Computed values

compound & space group & system & functional & remark & result \\
\hline
reaction SiH3N(CH3)2* → N(CH3)2* + SiH3* on Si-terminated C54-TiSi2(111) precovered with 3.7 N(CH3)2 per nm² & - & slab area 1.36 × 10⁻¹⁴ cm² per cell & harmonic transition-state theory on rev-vdW-DF2 & this method missed its lab check on clean surfaces' barriers; an adsorbed state may be short-lived; it may split as it lands; the layer rearranges into a higher form than its reference, and a lower one may exist; the barrier may be far too high, as the top wasn't joined to the reactant; no saddle, as the path falls straight to the products; may be too fast, as any rise to the separated fragments isn't counted & log10(k$_{f}$/s⁻¹) at 200 °C -1.8; log10(k$_{f}$/s⁻¹) at 300 °C 0.2; log10(k$_{f}$/s⁻¹) at 400 °C 1.6 \\
wurtzite aluminum nitride & P6$_{3}$mc & $\mathrm{Si_{Al}}$–$\mathrm{Zr_{Al}}$, charge +1, spin 1/2, about C1 symmetry, nucleus: Al with 4 N at 1.86 to 1.89 Å, 3.14 Å from the atom with the most spin & DD-PBE0 on HSE06 geometries & - & ²⁷Al nuclear quadrupole coupling constant (NQCC) -2.09 MHz; Voronoi atomic spin population ρ 0.011 electrons \\
amorphous HfO$_{2}$ with a surface OH density of 6.7 nm⁻² & - & surface Hf atom (bonded to 6 O; 1.7 Å below the adsorbate-free surface's top heavy atom; one of 3 alike) beside reacted SiH2 (turned into H3OSi (with OH from the slab, on O)), adsorbed at a surface density of 0.84 × 10¹⁴ per cm² & r2SCAN ΔSCF on r2SCAN+rVV10 geometries & its lab check passed, but had no case like this; one small patch, and a learned potential made the glass; other products may be lower; less sure, as electrons probably drifted into a level that the hole pulls down; less sure for a transition metal in a compound & Hf 4f7/2 chemical shift referenced to the substrate's own Hf 4f7/2 line -0.63 eV; final-state contribution to the Hf 4f7/2 core-level shift relative to the substrate peak -0.47 eV \\
bare MgO(100) & - & gain peak (mostly the umbrella of CH3 bonded to Si) in the infrared difference spectrum (after less before, reacting groups only, field normal to the surface, 20 cm-1 line width) of the step SiMe3(NMe2) → SiMe3* + NMe2*, 1.4 nm² cell & r2SCAN+rVV10 & not checked against measurements; the product may have lower forms & increase in I$_{IR}$ per cell, reported as one line of the same peak amplitude 15 km/mol \\
the reaction RuOF4* → RuOF3* + F* on Ru(0001) precovered with 23.6 B per nm² & - & 1.02 nm² cell & harmonic transition-state theory on optB88-vdW//rev-vdW-DF2 & the same calculation in rev-vdW-DF2 missed its lab check on clean surfaces' barriers; it may split as it lands; the layer has a lower arrangement that the search missed; the search may have missed a lower arrangement of the layer; may be too fast, as any rise to the separated fragments isn't counted & log10(k$_{f}$/s⁻¹) at 200 °C 10.2; log10(k$_{f}$/s⁻¹) at 300 °C 10.6; log10(k$_{f}$/s⁻¹) at 400 °C 10.9 \\
adlayer of EtCp on Ir(100) & - & slab area 1.19 × 10⁻¹⁴ cm² per cell & rev-vdW-DF2 & not checked against measurements & adsorbate formation energy averaged over the layer, 0.8 nm⁻², with chemical potentials set by CH$_{4}$(g) and H$_{2}$(g) 3.89 eV; adsorbate formation energy averaged over the layer, 1.7 nm⁻², with chemical potentials set by CH$_{4}$(g) and H$_{2}$(g) 3.95 eV; adsorbate formation energy averaged over the layer, 2.5 nm⁻², with chemical potentials set by CH$_{4}$(g) and H$_{2}$(g) 4.13 eV; adsorbate formation energy averaged over the layer, 3.4 nm⁻², with chemical potentials set by CH$_{4}$(g) and H$_{2}$(g) 4.46 eV \\
tantalum mononitride & P$\bar{6}$m2 & Sc impurity, chemical potentials bounded by the elemental phases or spontaneous vacancy formation, competing compounds not considered & RPBE on r2SCAN geometries & the same calculation in r2SCAN missed its lab check & equilibrium E$_{a}$ for Ta-vacancy-assisted diffusion from the ground-state site, Ta-rich 6.17 eV; Q (V_Ta mechanism, equilibrium, N-rich, from the most stable site) 4.28 eV \\
(0001)-oriented SiO$_{2}$ in the α-quartz phase with an uncovered, siloxane-bridged surface & - & reaction N2H4 → NHNH2* + H* (dissociative adsorption), simulation box cross-sectional area: 1.44 nm2 & RPBE//r2SCAN+rVV10 & r2SCAN+rVV10 missed its lab check on barriers; another bond may react more easily; may be largely strain; the saddle covers only part of the step; the saddle may be that of another motion & barrier height ΔE‡ referenced to the adsorbed reactant state 2.59 eV; transition state energy E$_{TS}$ referenced to the non-interacting reactants 2.87 eV \\
reaction Mo(PhMe)2* → Mo(cyclo[C(CH2)CHCHCHCHCH])(PhMe)* + H* on Mo(110) precovered with 9.1 H per nm² & - & slab area 1.75 × 10⁻¹⁴ cm² per cell & rev-vdW-DF2 & this method missed its lab check on clean surfaces' barriers; any barrier to entering the layer is left out & transition-state level on the energy profile, with the gas-phase reactant as zero -1.47 eV \\
bare Au(111) & - & ordered monolayer of C6H6O (R-OH → RO* + ½ H2, R = phenyl), 3.43 molecules per nm², 1 per cell & optB88-vdW on rev-vdW-DF2 geometries & not checked against measurements; noisy by about 0.05 eV; without the herringbone reconstruction & surface work function prior to functionalisation 5.49 eV \\
SiH$_{3}$Cl adsorbed on Si-terminated NbSi$_{2}$(10$\bar{1}$2) precovered with 5.2 I per nm² & - & slab area 1.53 × 10⁻¹⁴ cm² per cell & rev-vdW-DF2 & this method missed its lab check on clean surfaces & E$_{ad}$ (negative = bound) -0.47 eV \\
parallel bilayer of GaSe-type AlSe on HfSe2 in AbC CaaC stacking & - & stacking sequence read from the bottom up, capital letters denote anions, lattice-matched by strain & optB86b-vdW & not checked against measurements & electrostatic potential of the top vacuum region relative to the bottom one 125.2 mV \\